Simulation summary

SevenNet-l3i5 (machine-learned potential) run on Sr3Y2Ag2O5Se2 (space group I4/mmm) finished: formation energy = -2.29 eV/atom
PBEsol run on Au1 Ge1 Sr2 (space group Amm2) finished: phonon-limited resistivity at 300 K = 50.7 μΩ cm
PET-OMAD-S (machine-learned potential) run on C1 Hf2 N3 Zr2 (space group Pmmm) finished: volume = 11.8 Å³/atom
GFN1-xTB (tight binding) run on wurtzite InN, -1.5% equibiaxial strain in (10-10) finished: energy relative to the unstrained cell = 3.141 meV/atom, mean in-plane stress, positive in tension = -1.953 GPa
r2SCAN run on W2VSi2Ge (space group Cmmm), on the lattice of Ti2VSi2Ge finished: mean distance to the nearest neighbour = 2.542 Å, mean distance from the W site to its 12 nearest neighbours = 2.771 Å
PET-OMat-S (machine-learned potential) run on Au1 Ge1 Sb1 (space group P3m1) (remark: doubtful: it relaxed to a cell whose proportions differ from the given one's by over 8%) finished: volume = 22.7 Å³/atom
MACE-MPA-0 (machine-learned potential) run on LaPd3Si (space group P4mm) finished: elastic constant C44 = 36.75 GPa, Poisson's ratio (Hill average) = 0.365, longitudinal speed of sound in a polycrystal = 4.163 km/s, transverse speed of sound in a polycrystal = 1.919 km/s, elastic Debye temperature = 241.2 K
PET-MAD-S 1.6 (machine-learned potential) run on Ca3 O1 Si1 (space group Imma), [010] axis strained uniaxially by -1.2% (remark: without LO-TO splitting) finished: highest zone-center phonon frequency = 415 cm-1